DFT results

With DFT (PBEsol), we obtain for the neutral point defect Vac_{Br} in Br4 Pd1 Tl2 in P4/mmm (28-atom cell) a net spin moment of the cell of 1 μB and a largest spin moment on one atom of 0.523 μB.